| Compound | Symmetry | Method | Maximum distance from In to its first-shell neighbors [Å] |
|---|---|---|---|
| Ni<sub>5</sub>In<sub>2</sub> | Cccm | DFT (r2SCAN) | 2.748 |
| Ni2In | Pnma | DFT (r2SCAN) | 3.015 |